Simulation summary

r2SCAN+rVV10 predicts that NaInSb2 in Aem2 has a net spin moment of 0.00 μB per atom.
r2SCAN+rVV10 predicts that trigonal Ti3Fe4SiTe2 in #156 has a formation energy per atom of -0.40 eV per atom.
r2SCAN meta-GGA gives rhombohedral La15Al15HfSnO48 in #146 a volume per atom of 11.1 A^3/atom.
r2SCAN meta-GGA gives the hexagonal antiperovskite Ba3BiN (10-10) surface a VBM depth below vacuum of 3.24 eV.
r2SCAN meta-GGA gives rhombohedral ordered MgHf0.5Ti0.5O3 in #146 a net spin moment of 0.00 μB per atom.
HSE06 hybrid DFT predicts that rhombohedral Ag6Cd3Sb4Se9S3 in #146 has a calculated smallest direct gap of 1.53 eV and a calculated band gap with SOC of 1.46 eV.
r2SCAN meta-GGA predicts that Pt3SnO8 in Pm has a bulk modulus B of 84 GPa.
DFT-LDA gives hexagonal Ba3Nd2F12 in #174 a G of 30 GPa and an elastic modulus of 79 GPa.
HSE06 hybrid DFT predicts that La13Bi11O24Se12 in Amm2 has a calculated Eg of 2.75 eV.
r2SCAN meta-GGA predicts that the (21-34) surface of Y2O3 in R-3 has a VBM depth below vacuum of 4.64 eV.
r2SCAN meta-GGA gives MgMnB24C4 in Imm2 a formation energy per atom of -0.15 eV per atom.
r2SCAN+U gives monoclinic FeNbO4 in #14 a ρ of 5.27 g/cm³ and an energy above the convex hull of competing phases of 41 meV atom⁻¹.